{"formula": "electron ionization of gaseous ZrCl(OH)2 with neutral loss of ZrCl(OH) to leave OH⁺ and 2 free electrons", "xc": "ωB97M-V//ωB97X-D3(BJ)", "remark": "not checked against measurements; a ground state's spin is unsure", "0 K thermochemical limit for the reaction [eV]": 18.69}
{"formula": "the gas-phase dissociative ionization e⁻ + Nb(O)Me2 → Nb(O)Me⁺ + CH3 + 2 e⁻", "xc": "CCSD(T)//ωB97X-D3(BJ)", "remark": "not checked against measurements; some of this molecule's thresholds have a large triples correction", "0 K thermochemical limit for the reaction [eV]": 10.31}
{"formula": "gas-phase dissociative electron attachment e⁻ + GeMe(OMe) → GeMe⁻ + OCH3", "xc": "ωB97M-V//ωB97X-D3(BJ)", "remark": "not checked against measurements", "0 K thermochemical limit for the reaction [eV]": 3.10}
{"formula": "electron ionization of gaseous PtBr2(CO)2 with neutral loss of PtBr2(CO) to leave CO⁺ and 2 free electrons", "xc": "ωB97M-V//ωB97X-D3(BJ)", "remark": "not checked against measurements", "0 K thermochemical limit for the reaction [eV]": 15.88}